Computed values

ordered Al$_{0.5}$In$_{1.5}$Ge$_2$O$_7$ (R$\bar{3}$m) by MACE-MPA-0 (machine-learned potential) -> G$_{VRH}$ 59.38 GPa, Hill-averaged Young's modulus 161.1 GPa, Γ-point frequency of the computational cell's topmost phonon branch 781.7 cm^-1, Poisson's ratio (Voigt–Reuss–Hill average) 0.356, aggregate compressional wave velocity V$_P$ 6.482 km/s, polycrystalline transverse sound velocity 3.061 km/s